Simulation summary

compound  space group  case  theory  theoretical widest gap near the Fermi level [eV]  theoretical gap between filled and empty levels [eV]
Al2CS  P-4m2  point defect As_C, 1 in 8  HSE06  1.220  0.000